{"compound": "In3Al2GaSe6", "system": "sheet", "method": "r²SCAN", "calculated bandgap energy [eV]": 2.23}